Calculated properties

amorphous ternary oxide containing indium and zinc in a mole ratio of 2 to 1, O atom (neighbours Zn at 2.05 Å (which has 4 O), In at 2.06 Å (4 O), In at 2.16 Å (6 O), In at 2.24 Å (5 O)), pristine structure from quench run 1, 1 eV line broadening, absolute energy scale set by the measured peak of ZnO
functional: LAK with a full core hole on r²SCAN geometries
remark: such values missed their lab check; a learned potential made the glass
photon energy at which the O K-edge absorption cross section first reaches 0.25 Mb: 531.37 eV
centroid energy of the O K-edge absorption spectrum between 528 and 548 eV: 538.30 eV
O K-edge XAS peak position (1st of 4 peaks): 532.9 eV
absorption peak position E_peak at the O K edge (peak 2 of 4): 534.6 eV
hν at O K-edge XAS peak 3 of 4: 537.5 eV
oxygen K-edge absorption peak energy (4th of 4 peaks): 543.5 eV

a-InGaZnO (In:Ga:Zn = 3:2:1), O atom (neighbours Ga at 1.88 Å (which has 4 O), Ga at 2.02 Å (5 O), In at 2.29 Å (5 O), In at 2.39 Å (6 O)), pristine structure from quench run 4, 1 eV line broadening, absolute energy scale set by the measured peak of ZnO
functional: LAK with a full core hole on r²SCAN geometries
remark: such values missed their lab check; a learned potential made the glass
photon energy at which the O K-edge absorption cross section first reaches 0.25 Mb: 532.05 eV
centroid energy of the O K-edge absorption spectrum between 528 and 548 eV: 538.52 eV
O K-edge XAS peak position (1st of 4 peaks): 534.0 eV
absorption peak position E_peak at the O K edge (peak 2 of 4): 536.3 eV
hν at O K-edge XAS peak 3 of 4: 539.3 eV
oxygen K-edge absorption peak energy (4th of 4 peaks): 542.9 eV

amorphous InGaZnO₄ with a low mass density of 5.24 g cm⁻³, O atom (of a hydroxyl; neighbours Ga at 1.86 Å (which has 4 O), Ga at 1.93 Å (4 O); H at 0.997 Å; 1.0 Å from the defect) at interstitial H (charge +1; as a hydroxyl; nearest metals Ga at 2.4 Å, Ga at 2.5 Å, Zn at 2.9 Å, Zn at 3.1 Å and Ga at 3.2 Å), broadening = 1 eV, energy calibrated to expt. ZnO peak
functional: r²SCAN with a full core hole
remark: such values missed their lab check; a learned potential made the glass
photon energy at which the O K-edge absorption cross section first reaches 0.25 Mb: 534.30 eV
centroid energy of the O K-edge absorption spectrum between 528 and 548 eV: 539.78 eV
O K-edge XAS peak position (1st of 2 peaks): 538.7 eV
absorption peak position E_peak at the O K edge (peak 2 of 2): 544.7 eV

a-InGaZnO (In:Ga:Zn = 3:1:1), O atom (neighbours Ga at 1.82 Å (which has 5 O), Zn at 1.95 Å (5 O), In at 2.21 Å (6 O)), pristine structure from quench run 7, 1 eV line broadening, absolute energy scale set by the measured peak of ZnO
functional: r²SCAN with half a core hole
remark: such values missed their lab check; a learned potential made the glass
photon energy at which the O K-edge absorption cross section first reaches 0.25 Mb: 532.03 eV
centroid energy of the O K-edge absorption spectrum between 528 and 548 eV: 539.01 eV
O K-edge XAS peak position (1st of 3 peaks): 534.6 eV
absorption peak position E_peak at the O K edge (peak 2 of 3): 537.5 eV
hν at O K-edge XAS peak 3 of 3: 542.3 eV

amorphous ternary oxide containing indium and zinc in a mole ratio of 5 to 1, O atom (neighbours In at 2.04 Å (which has 5 O), In at 2.08 Å (5 O), In at 2.20 Å (6 O)), pristine structure from quench run 5, 1 eV line broadening, absolute energy scale set by the measured peak of ZnO
functional: LAK with a full core hole on r²SCAN geometries
remark: such values missed their lab check; a learned potential made the glass
photon energy at which the O K-edge absorption cross section first reaches 0.25 Mb: 530.99 eV
centroid energy of the O K-edge absorption spectrum between 528 and 548 eV: 538.34 eV
O K-edge XAS peak position (1st of 5 peaks): 533.1 eV
absorption peak position E_peak at the O K edge (peak 2 of 5): 537.1 eV
hν at O K-edge XAS peak 3 of 5: 539.2 eV
oxygen K-edge absorption peak energy (4th of 5 peaks): 543.8 eV

amorphous ternary oxide containing gallium and zinc in a mole ratio of 1 to 5, O atom (neighbours Zn at 1.90 Å (which has 4 O), Zn at 1.94 Å (4 O), Zn at 1.95 Å (4 O), Zn at 1.99 Å (4 O)), pristine structure from quench run 7, 1 eV line broadening, absolute energy scale set by the measured peak of ZnO
functional: r²SCAN with a full core hole
remark: such values missed their lab check; a learned potential made the glass
photon energy at which the O K-edge absorption cross section first reaches 0.25 Mb: 532.13 eV
centroid energy of the O K-edge absorption spectrum between 528 and 548 eV: 539.10 eV
O K-edge XAS peak position (1st of 3 peaks): 534.4 eV
absorption peak position E_peak at the O K edge (peak 2 of 3): 537.9 eV
hν at O K-edge XAS peak 3 of 3: 545.5 eV

amorphous In-Ga-Zn oxide (In:Ga:Zn = 1:4:1), O atom (neighbours Ga at 1.81 Å (which has 4 O), Ga at 1.86 Å (5 O), In at 2.38 Å (6 O)), defect-free, quenched sample 8, 1 eV broadening, energy scale calibrated to ZnO's measured peak
functional: r²SCAN with half a core hole
remark: such values missed their lab check; a learned potential made the glass
photon energy at which the O K-edge absorption cross section first reaches 0.25 Mb: 532.36 eV
centroid energy of the O K-edge absorption spectrum between 528 and 548 eV: 538.81 eV
O K-edge XAS peak position (1st of 3 peaks): 534.5 eV
absorption peak position E_peak at the O K edge (peak 2 of 3): 536.7 eV
hν at O K-edge XAS peak 3 of 3: 540.0 eV

amorphous In-Zn oxide (In:Zn = 1:5), O atom (neighbours Zn at 1.99 Å (which has 5 O), Zn at 2.00 Å (4 O), Zn at 2.01 Å (4 O), Zn at 2.03 Å (4 O)), defect-free, quenched sample 3, 1 eV broadening, energy scale calibrated to ZnO's measured peak
functional: LAK with a full core hole on r²SCAN geometries
remark: such values missed their lab check; a learned potential made the glass
photon energy at which the O K-edge absorption cross section first reaches 0.25 Mb: 532.01 eV
centroid energy of the O K-edge absorption spectrum between 528 and 548 eV: 538.31 eV
O K-edge XAS peak position (1st of 3 peaks): 536.2 eV
absorption peak position E_peak at the O K edge (peak 2 of 3): 542.8 eV
hν at O K-edge XAS peak 3 of 3: 544.8 eV

amorphous In-Ga-Zn oxide (In:Ga:Zn = 2:3:1), O atom (neighbours Ga at 1.85 Å (which has 5 O), Ga at 2.08 Å (5 O), In at 2.22 Å (6 O)), defect-free, quenched sample 6, 1 eV broadening, energy scale calibrated to ZnO's measured peak
functional: r²SCAN with a full core hole
remark: such values missed their lab check; a learned potential made the glass
photon energy at which the O K-edge absorption cross section first reaches 0.25 Mb: 531.51 eV
centroid energy of the O K-edge absorption spectrum between 528 and 548 eV: 538.45 eV
O K-edge XAS peak position (1st of 3 peaks): 533.0 eV
absorption peak position E_peak at the O K edge (peak 2 of 3): 534.8 eV
hν at O K-edge XAS peak 3 of 3: 538.8 eV

amorphous ternary oxide containing gallium and zinc in a mole ratio of 2 to 1, O atom (neighbours Ga at 1.83 Å (which has 4 O), Ga at 1.87 Å (5 O), Zn at 1.95 Å (4 O)), pristine structure from quench run 1, 1 eV line broadening, absolute energy scale set by the measured peak of ZnO
functional: r²SCAN with half a core hole
remark: such values missed their lab check; a learned potential made the glass
photon energy at which the O K-edge absorption cross section first reaches 0.25 Mb: 532.80 eV
centroid energy of the O K-edge absorption spectrum between 528 and 548 eV: 539.02 eV
O K-edge XAS peak position (1st of 2 peaks): 537.1 eV
absorption peak position E_peak at the O K edge (peak 2 of 2): 539.7 eV

a-InGaZnO (In:Ga:Zn = 2:1:3), O atom (neighbours Ga at 2.01 Å (which has 4 O), Ga at 2.01 Å (4 O), Zn at 2.06 Å (4 O), Zn at 2.14 Å (4 O); 2.21 Å from the defect) at an O vacancy (charge +2; the missing O was bonded to 1 In, 1 Ga and 2 Zn; nearest metals Zn at 2.1 Å, Zn at 2.2 Å, In at 2.4 Å, Ga at 2.5 Å and In at 3.0 Å), broadening = 1 eV, energy calibrated to expt. ZnO peak
functional: LAK with a full core hole on r²SCAN geometries
remark: such values missed their lab check; a learned potential made the glass
photon energy at which the O K-edge absorption cross section first reaches 0.25 Mb: 532.72 eV
centroid energy of the O K-edge absorption spectrum between 528 and 548 eV: 537.97 eV
energy of the absorption maximum in the single-peaked O K-edge spectrum: 535.1 eV

a-InGaZnO (In:Ga:Zn = 10:1:1), O atom (neighbours Zn at 2.02 Å (which has 4 O), In at 2.05 Å (5 O), In at 2.12 Å (6 O)), pristine structure from quench run 6, 1 eV line broadening, absolute energy scale set by the measured peak of ZnO
functional: r²SCAN with half a core hole
remark: such values missed their lab check; a learned potential made the glass
photon energy at which the O K-edge absorption cross section first reaches 0.25 Mb: 531.07 eV
centroid energy of the O K-edge absorption spectrum between 528 and 548 eV: 538.43 eV
O K-edge XAS peak position (1st of 2 peaks): 532.9 eV
absorption peak position E_peak at the O K edge (peak 2 of 2): 536.8 eV

amorphous ternary oxide containing indium and gallium in a mole ratio of 1 to 5, O atom (neighbours Ga at 1.86 Å (which has 4 O), Ga at 1.94 Å (6 O), In at 2.13 Å (6 O)), pristine structure from quench run 8, 1 eV line broadening, absolute energy scale set by the measured peak of ZnO
functional: LAK with a full core hole on r²SCAN geometries
remark: such values missed their lab check; a learned potential made the glass
photon energy at which the O K-edge absorption cross section first reaches 0.25 Mb: 531.97 eV
centroid energy of the O K-edge absorption spectrum between 528 and 548 eV: 538.82 eV
O K-edge XAS peak position (1st of 3 peaks): 534.0 eV
absorption peak position E_peak at the O K edge (peak 2 of 3): 538.0 eV
hν at O K-edge XAS peak 3 of 3: 544.1 eV

a-InGaZnO (In:Ga:Zn = 5:1:6), O atom (neighbours Zn at 2.01 Å (which has 4 O), In at 2.09 Å (4 O), In at 2.24 Å (5 O), In at 2.28 Å (6 O); 2.61 Å from the defect) at an O vacancy (charge 0; the missing O was bonded to 3 In and 1 Zn; nearest metals Zn at 1.6 Å, In at 2.1 Å, In at 2.3 Å, In at 2.8 Å and In at 2.9 Å), broadening = 1 eV, energy calibrated to expt. ZnO peak
functional: LAK with a full core hole on r²SCAN geometries
remark: such values missed their lab check; a learned potential made the glass
photon energy at which the O K-edge absorption cross section first reaches 0.25 Mb: 531.34 eV
centroid energy of the O K-edge absorption spectrum between 528 and 548 eV: 538.24 eV
O K-edge XAS peak position (1st of 3 peaks): 533.5 eV
absorption peak position E_peak at the O K edge (peak 2 of 3): 541.3 eV
hν at O K-edge XAS peak 3 of 3: 543.6 eV

amorphous ternary oxide containing indium and zinc in a mole ratio of 1 to 3, O atom (neighbours Zn at 1.95 Å (which has 4 O), Zn at 2.12 Å (4 O), In at 2.19 Å (5 O), In at 2.35 Å (6 O); 2.2 Å from the defect) at an O vacancy (charge +2; the missing O was bonded to 1 In and 4 Zn; nearest metals Zn at 2.0 Å, Zn at 2.1 Å, Zn at 2.3 Å, In at 2.4 Å and Zn at 3.0 Å), broadening = 1 eV, energy calibrated to expt. ZnO peak
functional: r²SCAN with a full core hole
remark: such values missed their lab check; a learned potential made the glass; includes a lasting rearrangement of the glass
photon energy at which the O K-edge absorption cross section first reaches 0.25 Mb: 531.57 eV
centroid energy of the O K-edge absorption spectrum between 528 and 548 eV: 538.13 eV
O K-edge XAS peak position (1st of 2 peaks): 533.6 eV
absorption peak position E_peak at the O K edge (peak 2 of 2): 535.7 eV

amorphous ternary oxide containing gallium and zinc in a mole ratio of 1 to 2, O atom (of a hydroxyl; neighbours Ga at 1.91 Å (which has 4 O), Zn at 2.02 Å (4 O); H at 0.984 Å; 0.98 Å from the defect) at interstitial H (charge +1; as a hydroxyl; nearest metals Ga at 2.5 Å, Zn at 2.5 Å, Zn at 2.8 Å, Ga at 3.0 Å and Zn at 3.3 Å), broadening = 1 eV, energy calibrated to expt. ZnO peak
functional: LAK with a full core hole on r²SCAN geometries
remark: such values missed their lab check; a learned potential made the glass; includes a lasting rearrangement of the glass
photon energy at which the O K-edge absorption cross section first reaches 0.25 Mb: 533.82 eV
centroid energy of the O K-edge absorption spectrum between 528 and 548 eV: 539.34 eV
O K-edge XAS peak position (1st of 3 peaks): 536.0 eV
absorption peak position E_peak at the O K edge (peak 2 of 3): 538.7 eV
hν at O K-edge XAS peak 3 of 3: 546.2 eV

amorphous In-Ga oxide (In:Ga = 2:1), O atom (neighbours Ga at 2.07 Å (which has 5 O), In at 2.15 Å (6 O), In at 2.23 Å (5 O), In at 2.30 Å (6 O)), defect-free, quenched sample 5, 1 eV broadening, energy scale calibrated to ZnO's measured peak
functional: r²SCAN with half a core hole
remark: such values missed their lab check; a learned potential made the glass
photon energy at which the O K-edge absorption cross section first reaches 0.25 Mb: 531.69 eV
centroid energy of the O K-edge absorption spectrum between 528 and 548 eV: 538.32 eV
O K-edge XAS peak position (1st of 2 peaks): 534.2 eV
absorption peak position E_peak at the O K edge (peak 2 of 2): 539.4 eV

amorphous ternary oxide containing gallium and zinc in a mole ratio of 5 to 1, O atom (neighbours Ga at 1.85 Å (which has 4 O), Ga at 1.85 Å (4 O), Zn at 1.99 Å (5 O)), pristine structure from quench run 6, 1 eV line broadening, absolute energy scale set by the measured peak of ZnO
functional: r²SCAN with half a core hole
remark: such values missed their lab check; a learned potential made the glass
photon energy at which the O K-edge absorption cross section first reaches 0.25 Mb: 532.82 eV
centroid energy of the O K-edge absorption spectrum between 528 and 548 eV: 539.32 eV
O K-edge XAS peak position (1st of 3 peaks): 534.5 eV
absorption peak position E_peak at the O K edge (peak 2 of 3): 538.7 eV
hν at O K-edge XAS peak 3 of 3: 544.5 eV

a-InGaZnO (In:Ga:Zn = 1:1:2), O atom (neighbours Zn at 1.88 Å (which has 3 O), Zn at 1.99 Å (4 O), In at 2.25 Å (6 O), In at 2.53 Å (5 O); 2.4 Å from the defect) at an O vacancy (charge +2; the missing O was bonded to 1 Ga and 3 Zn; nearest metals Zn at 2.1 Å, Zn at 2.3 Å, Ga at 2.9 Å, Zn at 2.9 Å and Zn at 3.4 Å), broadening = 1 eV, energy calibrated to expt. ZnO peak
functional: r²SCAN with half a core hole
remark: such values missed their lab check; a learned potential made the glass
photon energy at which the O K-edge absorption cross section first reaches 0.25 Mb: 531.56 eV
centroid energy of the O K-edge absorption spectrum between 528 and 548 eV: 538.17 eV
O K-edge XAS peak position (1st of 3 peaks): 533.4 eV
absorption peak position E_peak at the O K edge (peak 2 of 3): 537.4 eV
hν at O K-edge XAS peak 3 of 3: 542.0 eV

amorphous ternary oxide containing indium and zinc in a mole ratio of 1 to 2, O atom (neighbours Zn at 1.96 Å (which has 4 O), Zn at 2.01 Å (4 O), Zn at 2.02 Å (4 O), In at 2.13 Å (5 O)), pristine structure from quench run 6, 1 eV line broadening, absolute energy scale set by the measured peak of ZnO
functional: LAK with a full core hole on r²SCAN geometries
remark: such values missed their lab check; a learned potential made the glass
photon energy at which the O K-edge absorption cross section first reaches 0.25 Mb: 532.13 eV
centroid energy of the O K-edge absorption spectrum between 528 and 548 eV: 538.36 eV
O K-edge XAS peak position (1st of 2 peaks): 534.0 eV
absorption peak position E_peak at the O K edge (peak 2 of 2): 539.1 eV

amorphous In-Ga-Zn oxide (In:Ga:Zn = 1:3:2), O atom (neighbours Ga at 1.84 Å (which has 4 O), Zn at 1.98 Å (4 O), Ga at 2.01 Å (5 O), Zn at 2.16 Å (5 O)), defect-free, quenched sample 6, 1 eV broadening, energy scale calibrated to ZnO's measured peak
functional: LAK with a full core hole on r²SCAN geometries
remark: such values missed their lab check; a learned potential made the glass
photon energy at which the O K-edge absorption cross section first reaches 0.25 Mb: 532.84 eV
centroid energy of the O K-edge absorption spectrum between 528 and 548 eV: 538.74 eV
O K-edge XAS peak position (1st of 3 peaks): 535.4 eV
absorption peak position E_peak at the O K edge (peak 2 of 3): 541.7 eV
hν at O K-edge XAS peak 3 of 3: 546.0 eV

amorphous ternary oxide containing indium and gallium in a mole ratio of 3 to 1, O atom (neighbours In at 2.10 Å (which has 4 O), In at 2.17 Å (4 O), In at 2.18 Å (6 O), In at 2.25 Å (7 O); 2.7 Å from the defect) at an O vacancy (charge 0; the missing O was bonded to 4 In; nearest metals In at 1.7 Å, In at 2.2 Å, In at 2.4 Å, In at 2.8 Å and In at 3.3 Å), broadening = 1 eV, energy calibrated to expt. ZnO peak
functional: LAK with a full core hole on r²SCAN geometries
remark: such values missed their lab check; a learned potential made the glass; it may ionize in a larger cell
photon energy at which the O K-edge absorption cross section first reaches 0.25 Mb: 531.11 eV
centroid energy of the O K-edge absorption spectrum between 528 and 548 eV: 538.36 eV
O K-edge XAS peak position (1st of 3 peaks): 533.6 eV
absorption peak position E_peak at the O K edge (peak 2 of 3): 538.1 eV
hν at O K-edge XAS peak 3 of 3: 542.1 eV

amorphous In-Ga oxide (In:Ga = 1:2), O atom (of a hydroxyl; neighbours Ga at 1.92 Å (which has 5 O), In at 2.10 Å (5 O); H at 0.971 Å; 0.97 Å from the defect) at interstitial H (charge +1; as a hydroxyl; nearest metals Ga at 2.4 Å, In at 2.6 Å, Ga at 3.1 Å, Ga at 3.2 Å and In at 3.2 Å), 1 eV broadening, energy scale calibrated to ZnO's measured peak
functional: r²SCAN with a full core hole
remark: such values missed their lab check; a learned potential made the glass; includes a lasting rearrangement of the glass
photon energy at which the O K-edge absorption cross section first reaches 0.25 Mb: 533.41 eV
centroid energy of the O K-edge absorption spectrum between 528 and 548 eV: 539.27 eV
energy of the absorption maximum in the single-peaked O K-edge spectrum: 536.8 eV

a-InGaZnO (In:Ga:Zn = 1:3:6), O atom (neighbours Ga at 1.80 Å (which has 4 O), Zn at 1.89 Å (4 O), Zn at 1.95 Å (4 O)), pristine structure from quench run 8, 1 eV line broadening, absolute energy scale set by the measured peak of ZnO
functional: r²SCAN with half a core hole
remark: such values missed their lab check; a learned potential made the glass
photon energy at which the O K-edge absorption cross section first reaches 0.25 Mb: 532.35 eV
centroid energy of the O K-edge absorption spectrum between 528 and 548 eV: 539.25 eV
O K-edge XAS peak position (1st of 4 peaks): 535.0 eV
absorption peak position E_peak at the O K edge (peak 2 of 4): 537.6 eV
hν at O K-edge XAS peak 3 of 4: 540.8 eV
oxygen K-edge absorption peak energy (4th of 4 peaks): 545.5 eV

amorphous ternary oxide containing gallium and zinc in a mole ratio of 1 to 1, O atom (neighbours Ga at 1.82 Å (which has 3 O), Ga at 1.89 Å (4 O), Zn at 1.93 Å (3 O); 2.92 Å from the defect) at an O vacancy (charge +2; the missing O was bonded to 2 Ga and 2 Zn; nearest metals Ga at 2.5 Å, Zn at 2.6 Å, Zn at 3.0 Å, Ga at 3.1 Å and Zn at 3.1 Å), broadening = 1 eV, energy calibrated to expt. ZnO peak
functional: LAK with a full core hole on r²SCAN geometries
remark: such values missed their lab check; a learned potential made the glass
photon energy at which the O K-edge absorption cross section first reaches 0.25 Mb: 532.44 eV
centroid energy of the O K-edge absorption spectrum between 528 and 548 eV: 538.71 eV
O K-edge XAS peak position (1st of 3 peaks): 533.7 eV
absorption peak position E_peak at the O K edge (peak 2 of 3): 538.7 eV
hν at O K-edge XAS peak 3 of 3: 546.5 eV

amorphous Ga2O3, O atom (neighbours Ga at 1.86 Å (which has 4 O), Ga at 1.88 Å (5 O), Ga at 1.95 Å (5 O)), defect-free, quenched sample 6, 1 eV broadening, energy scale calibrated to ZnO's measured peak
functional: LAK with a full core hole on r²SCAN geometries
remark: such values missed their lab check; a learned potential made the glass
photon energy at which the O K-edge absorption cross section first reaches 0.25 Mb: 532.90 eV
centroid energy of the O K-edge absorption spectrum between 528 and 548 eV: 538.74 eV
O K-edge XAS peak position (1st of 3 peaks): 534.8 eV
absorption peak position E_peak at the O K edge (peak 2 of 3): 537.0 eV
hν at O K-edge XAS peak 3 of 3: 542.4 eV